Q: What does r²SCAN give for polar orthorhombic (Pca21) Hf0.5Zr0.5O2 with Ce on 6.25% of the cation sites ((001) epitaxial film, biaxial strain of 0%, alloy modelled by one Hf15Zr15Ce2O64 SQS, spatially uniform switching via a tetragonal structure) (remark: the same calculation in r2SCAN+rVV10 missed its lab check; real films switch at far lower fields)?
A: The forward-switching intrinsic E_c, from the steepest gradient of the energy–polarization path is 12.0 MV/cm and the backward-switching intrinsic E_c, from the steepest gradient of the energy–polarization path is 11.8 MV/cm.

Task: estimate the r²SCAN+rVV10 result for HfO2 in the polar orthorhombic Pca2_1 structure with Al replacing 3.12% and Sc replacing 3.12% of the cations, charge-balanced by vacancies on 1.56% of the O sites (zero pressure, single Hf30AlScO63 SQS realization, uniform (no nucleation or domain walls) switching through the tetragonal phase) (remark: this method missed its lab check; real films switch at far lower fields).
Answer: forward-switching intrinsic E_c, from the steepest gradient of the energy–polarization path 16.4 MV/cm and backward-switching intrinsic E_c, from the steepest gradient of the energy–polarization path 12.9 MV/cm